DFT results

Within HSE, Sr2NBr [R-3m] is found to have a calculated band gap of 2.88 eV.